According to DFT-LDA, LaFeIrSi2 (space group I-4m2) has a mean density of states in a window of roughly ±0.2 eV centred on EF of 0.543 states/eV per atom.
According to HSE12, TiAgZn2 (space group Fm-3m) has a mean density of states in a window of roughly ±0.2 eV centred on EF of 0.460 states/eV per atom, a mean Fermi speed of 4.724 10⁵ m/s, a shear modulus (VRH average) of 41.86 GPa, an aggregate Young's modulus Y (VRH) of 111.6 GPa, an elastic stiffness coefficient c11 of 139.3 GPa and an elastic stiffness coefficient c12 of 97.57 GPa.
At the DFT (PBEsol) level, monoclinic Rb2NbBr2I4 (space group C2/m, no. 12) (uniaxial strain ε = +1.5% along [100]) shows a mean density of states in a window of roughly ±0.2 eV centred on EF of 0.988 states/eV per atom.
At the MN15-L level, tetragonal NbMoPt6 (space group P4/mmm, no. 123) shows a mean density of states in a window of roughly ±0.2 eV centred on EF of 0.644 states/eV per atom, a degree of spin polarisation around EF of 80.42 % and a largest single-site spin moment (m_max) of 2.323 μ_B.
At the DFT (PBEsol) level, Ta2W2Co (space group I4/mmm) (remark: not the ground state) shows a mean density of states in a window of roughly ±0.2 eV centred on EF of 0.923 states/eV per atom, a degree of spin polarisation around EF of 23.35 %, a shear modulus (VRH average) of 87.21 GPa, an aggregate Young's modulus Y (VRH) of 234.2 GPa, an elastic stiffness coefficient c11 of 378.6 GPa and an elastic stiffness coefficient c12 of 227.8 GPa.
At the r2SCAN meta-GGA level, cubic TaAl3 (space group Fm-3m, no. 225) shows a mean density of states in a window of roughly ±0.2 eV centred on EF of 0.906 states/eV per atom and a mean Fermi speed of 3.946 10⁵ m/s.
According to LAK, hexagonal Ni3Sn (space group P6_3/mmc, no. 194) (at p = 8 GPa) has a mean density of states in a window of roughly ±0.2 eV centred on EF of 0.543 states/eV per atom.
At the rMS-RPBEl level, Nb6MnMg (space group Pm-3) (remark: doubtful) shows a mean density of states in a window of roughly ±0.2 eV centred on EF of 0.633 states/eV per atom.
At the rev-vdW-DF2 level, tetragonal TiNbGa2As2 (space group P4mm, no. 99) (same cell size and shape as TiNbSi2As2) shows a mean density of states in a window of roughly ±0.2 eV centred on EF of 0.455 states/eV per atom.
At the optB88-vdW level, orthorhombic NbIrCo2 (space group Amm2, no. 38) (uniaxial strain ε = +1% along [010]) shows a mean density of states in a window of roughly ±0.2 eV centred on EF of 0.836 states/eV per atom.
At the DFT (PBEsol) level, tetragonal CoPdSi (space group P4/nmm, no. 129) shows a mean density of states in a window of roughly ±0.2 eV centred on EF of 0.746 states/eV per atom, a shear modulus (VRH average) of 73.29 GPa, an aggregate Young's modulus Y (VRH) of 197.3 GPa, an elastic stiffness coefficient c11 of 270.9 GPa, an elastic stiffness coefficient c12 of 170.8 GPa and an elastic stiffness coefficient c13 of 179.6 GPa.
According to HSE06 hybrid DFT, orthorhombic Hf4InAl (space group Cmmm, no. 65) (same cell size and shape as Hf4InSn) has a mean density of states in a window of roughly ±0.2 eV centred on EF of 0.440 states/eV per atom.
At the HSE06 hybrid DFT level, tetragonal PbZn4S3Te2 (space group I4/mmm, no. 139) shows a mean density of states in a window of roughly ±0.2 eV centred on EF of 0.106 states/eV per atom.
According to PBEsol+U, tetragonal ScZrBi (space group P4/nmm, no. 129) has a mean density of states in a window of roughly ±0.2 eV centred on EF of 0.920 states/eV per atom.
At the DFT (PBEsol) level, CoNi5Ti (space group I4mm) shows a mean density of states in a window of roughly ±0.2 eV centred on EF of 1.403 states/eV per atom, a degree of spin polarisation around EF of -53.75 % and a largest single-site spin moment (m_max) of 1.645 μ_B.
At the HSE06 hybrid DFT level, tetragonal Ba2AlO4 (space group I4/mmm, no. 139) shows a mean density of states in a window of roughly ±0.2 eV centred on EF of 0.608 states/eV per atom, an elastic stiffness coefficient c11 of 150.5 GPa, an elastic stiffness coefficient c33 of 151.8 GPa, an elastic stiffness coefficient c44 of 40.15 GPa, a Poisson's ratio (Voigt–Reuss–Hill average) of 0.281 and a longitudinal sound velocity vl (polycrystalline) of 5.173 km/s.
At the r2SCAN meta-GGA level, cubic SrCu (space group Pm-3m, no. 221) shows a mean density of states in a window of roughly ±0.2 eV centred on EF of 0.761 states/eV per atom, a mean Fermi speed of 6.173 10⁵ m/s, a shear modulus (VRH average) of 17.29 GPa, an aggregate Young's modulus Y (VRH) of 44.02 GPa, an energy per atom referenced to the P63/mmc structure of 179.9 meV per atom and a Poisson's ratio (Voigt–Reuss–Hill average) of 0.273.
According to MS-PBEl, rhombohedral Ni2Se3 (space group R-3, no. 148) (same cell size and shape as V2Se3) has a mean density of states in a window of roughly ±0.2 eV centred on EF of 0.688 states/eV per atom.
According to PBEsol+SOC, hexagonal PtIr3Ge2 (space group P-6m2, no. 187) has a mean density of states in a window of roughly ±0.2 eV centred on EF of 0.449 states/eV per atom.
According to r2SCAN+SOC, orthorhombic Ti2V4Pd3 (space group Fmm2, no. 42) (strained +3% in shear between [010] and [001]) has a mean density of states in a window of roughly ±0.2 eV centred on EF of 1.266 states/eV per atom.
At the r2SCAN+rVV10 level, La2Ag3Au (space group Pmm2) shows a mean density of states in a window of roughly ±0.2 eV centred on EF of 0.787 states/eV per atom.
At the PBEsol+D3(BJ) level, orthorhombic Ga3Sn5 (space group Pmmm, no. 47) (remark: doubtful) shows a mean density of states in a window of roughly ±0.2 eV centred on EF of 0.448 states/eV per atom.
At the OFR2 level, monoclinic Hf2S2SeTe (space group Cm, no. 8) (at p = 2 GPa) shows a mean density of states in a window of roughly ±0.2 eV centred on EF of 0.060 states/eV per atom.
According to r2SCAN meta-GGA, tetragonal RuSi2 (space group P4/mmm, no. 123) has a mean density of states in a window of roughly ±0.2 eV centred on EF of 0.268 states/eV per atom and a mean Fermi speed of 4.550 10⁵ m/s.
At the HSE12s level, tetragonal Li3In (space group I4/mmm, no. 139) (same cell size and shape as Pd3In) shows a mean density of states in a window of roughly ±0.2 eV centred on EF of 0.322 states/eV per atom, a mean Fermi speed of 9.699 10⁵ m/s, an elastic stiffness coefficient c11 of 39.93 GPa, an elastic stiffness coefficient c12 of 46.05 GPa, an elastic stiffness coefficient c13 of 44.86 GPa and an elastic stiffness coefficient c33 of 36.13 GPa.
According to rev-vdW-DF2, monoclinic CuGaTe2 (space group Pm, no. 6) ((001) biaxial strain, ε = +0.8%) has a mean density of states in a window of roughly ±0.2 eV centred on EF of 0.069 states/eV per atom, a strain energy of 0.647 meV per atom and a mean biaxial stress (tension positive) of 0.535 GPa.
At the DFT (PBEsol) level, trigonal Ti3Mo2Cu (space group P-3m1, no. 164) shows a mean density of states in a window of roughly ±0.2 eV centred on EF of 0.967 states/eV per atom.
At the HSE06 hybrid DFT level, tetragonal Ni2CuGa (space group P4/mmm, no. 123) (same cell size and shape as Ni2CuSn) shows a mean density of states in a window of roughly ±0.2 eV centred on EF of 0.248 states/eV per atom and a largest single-site spin moment (m_max) of 0.000 μ_B.
At the r2SCAN meta-GGA level, RhCuAl (space group Fmmm) shows a mean density of states in a window of roughly ±0.2 eV centred on EF of 0.355 states/eV per atom.
According to vdW-DF2, SmTeF (space group P4/nmm) has a mean density of states in a window of roughly ±0.2 eV centred on EF of 2.179 states/eV per atom, a degree of spin polarisation around EF of 78.34 % and a largest single-site spin moment (m_max) of 5.271 μ_B.
According to DFT-LDA, C40 TiSi2 (space group P6222) (at 4.5 GPa) has a mean density of states in a window of roughly ±0.2 eV centred on EF of 0.388 states/eV per atom.
At the TPSS level, GaNbCN (space group P-6m2) shows a mean density of states in a window of roughly ±0.2 eV centred on EF of 0.555 states/eV per atom.